Calculated properties

RhPt2 (P-3m1), +2.25% biaxial strain in the (0001) plane
functional: DFT (PBEsol)
N(E) within ~0.2 eV of EF: 1.891 states/eV per atom
avg. Fermi velocity vF: 3.514 10⁵ m/s

Co2Si (P6_3/mmc)
functional: revPBE
N(E) within ~0.2 eV of EF: 0.853 states/eV per atom

TaVN2 (P4/mmm), at 10 GPa
functional: DFT (PBEsol)
N(E) within ~0.2 eV of EF: 0.698 states/eV per atom
avg. Fermi velocity vF: 5.073 10⁵ m/s

GeZnSSe (P-6m2)
functional: rev-vdW-DF2
N(E) within ~0.2 eV of EF: 0.276 states/eV per atom